DFT results

According to DFT (PBEsol), the 180° domain wall on (11-20) in R3c LiTaO3 (the Y wall, at -2% biaxial strain across the polar axis) (remark: not checked against measurements) has a σ<sub>DW</sub> of 79.6 mJ/m², a Peierls barrier of the domain wall per unit area of 34.8 mJ/m² and a polarization change across the domain wall of 127.9 μC/cm2.